Calculated properties

With GW (G0W0 from HSE06), we obtain for rhombohedral MgCd2WO6 (space group R3, No. 146) (remark: doubtful: differences from other cells or methods may come from unequal k-meshes, smearings or other settings) a calculated band-gap energy of 4.25 eV. With r2SCAN+D3(BJ)-ATM+SOC, we obtain for rhombohedral NaLi2Ag3C6 (space group R32, No. 155) a calculated band-gap energy of 1.78 eV.